Calculated properties

formula  symmetry  case  functional  remark  ⁸⁹Y Fermi contact coupling a_iso [MHz]  ⁸⁹Y uniaxial hyperfine constant (A∥ − a_iso)/2 [MHz]
cubic yttrium oxide  No. 206  pair made of germanium at the yttrium position and an oxygen-site vacancy (Ge(Y)–V(O)), charge -2, spin 1/2, on the Y site with 6 O at a mean 2.28 Å, about C1 symmetry, nucleus: Y with 5 O at 2.20 to 2.36 Å and 1 Ge at 2.94 Å, 2.94 Å from the atom with the most spin  HSE06  the isotropic part lacks core polarization  -46.4  -3.48
monoclinic zirconia  No. 14  pair made of hafnium at the zirconium position and yttrium at the zirconium position (Hf(Zr)–Y(Zr)), charge +1, spin 1, about C1 symmetry, nucleus: Y with 7 O at 2.17 to 2.37 Å, part of the defect, 2.37 Å from the atom with the most spin  DD-PBE0 on HSE06 geometries  the isotropic part lacks core polarization  2.47  -0.22